crystal	system	method	remark	electronic dielectric constant
scheelite GdLiF4	on the r2SCAN structure	HSE06	on the structure from r²SCAN	2.23